Computed values

| formula | case | functional | mean length of the bonds involved in the stretch [Å] |
|---|---|---|---|
| Q³ α-cristobalite SiO₂(101) surface (4.9 SiOH nm⁻²) | band of the antisymmetric Si-O stretch of O bonded to two Si (one mode per cell) at the reacting site before the step O-SiMe3* + MgCp2 → O-Mg(C5H5)* + Si(C5H5)Me3 (earlier: SiMe3(NMe2) binds at O-H and loses NMe2 as HNMe2), 1.6 nm² supercell | GGA-PBEsol | 1.637 |